First-principles data

Calculations on a substitutional Cr impurity at the Ti site in tetragonal strontium titanium trioxide (I4/mcm, no. 140) (charge 0, spin 1, about C1 symmetry, nucleus: Cr with 6 O at 1.80 to 2.01 Å, part of the defect and with the most spin) with r2SCAN on HSE06 geometries (remark: transition-metal guests' couplings missed their lab check; some of the distortion may be the host's own; the orbital term is left out, and may be large; in a test radical the isotropic part was over 25% off the all-electron value) yield an axial ⁵³Cr hyperfine coupling b (A∥ = a + 2b) of -11.9 MHz.